r²SCAN gives Ge3O12Sn4Ti (R-3) a bulk modulus of 35 GPa.

r²SCAN gives F2O9Pb2Ti4 (C2/m) a bulk modulus of 130 GPa.

r2SCAN+rVV10 predicts that BeLiSb (F-43m) has a bulk modulus of 59 GPa.

r²SCAN gives Al3MnTa2 (P63/mmc) a bulk modulus of 161 GPa.

r²SCAN predicts that CaS5Si2 (Cmce) has a bulk modulus of 31 GPa.

r²SCAN predicts that Ca2O7Pt2 (Fd-3m) has a bulk modulus of 163 GPa.

r2SCAN+rVV10 predicts that LaO14Sn4Sr5 (Cm) has a bulk modulus of 136 GPa.

r²SCAN gives Mg7Sn9F48 (R-3) a bulk modulus of 20 GPa.

r²SCAN predicts that NSi (Pnnm) has a bulk modulus of 169 GPa.

r²SCAN predicts that Co2SbSc (Fm-3m) has a bulk modulus of 147 GPa.

PBEsol predicts that CuLaSb2 (P4/nmm) has a bulk modulus of 74 GPa.

r2SCAN+rVV10 gives Ga3RbTe4 (Pbam) a bulk modulus of 21 GPa.